First-principles data

CeCd (P4/mmm), (211) surface, ending in CeCd over CeCd by r2SCAN meta-GGA → E_vac − EF 3.06 eV
Al7 Si5 U4(101) (#139), terminated by half a plane of Al2Si2, with U2Al beneath by r2SCAN meta-GGA → E_vac − EF 3.85 eV
B2 Fe5 Si1(110) (#140), terminated by half a plane of B, with 2 Fe beneath by r2SCAN meta-GGA → E_vac − EF 4.70 eV
Al1 Ge1 Sr1(0001) (#187), Sr-terminated, with AlGe beneath by r2SCAN meta-GGA → E_vac − EF 3.05 eV